We ran HSE06 on normal Hf-O bond near the interface of a-HfO2 on a-In2O3 (2.0 Å into the amorphous HfO2 from interface 1, total charge 0, reaction: Hf-O + H2 → Hf-H + H-O) (remark: one path at one site in one model; an end point may not be fully relaxed; the path dips below its end; the products have a lower arrangement; not checked against measurements) and found that its ΔE = E_final − E_initial is 0.69 eV.

When the reaction MoO2Cl2 → MoO2Cl* + Cl* on bare W(110) surface (1.13 nm² slab cell, gas phase at 10 Pa) is calculated with transition-state theory on optB88-vdW//r²SCAN+rVV10 (remark: r2SCAN+rVV10 missed its lab check on sticking probabilities; an upper limit; no saddle was found), the lg of the reactive collision probability at the surface at 250 °C is 0.0.